thermal ALD of Ru on Ru(0001) from Ru(chd)(CO)3, then HI, then H2, doses: 10 Pa for 2 s then 100 Pa for 10 s then 100 Pa for 10 s, with 5 s purges, chd: 1,3-cyclohexadiene / a mean-field microkinetic model on rev-vdW-DF2 (worse than guessing on published processes) (remark: this model missed its lab check; the model has no sink for the precursor's carbon, so any that stays limits growth; by-products leave only because the model's crowding weakens their binding; unlimited, CVD-like growth from an endless supply of gas, with solid C favoured) / net number of Ru atoms deposited per unit area per cycle at 100 °C 0.80 atoms/nm² / net number of Ru atoms deposited per unit area per cycle at 200 °C 960 atoms/nm² / net number of Ru atoms deposited per unit area per cycle at 300 °C 36000 atoms/nm² / net number of Ru atoms deposited per unit area per cycle at 400 °C 120000 atoms/nm²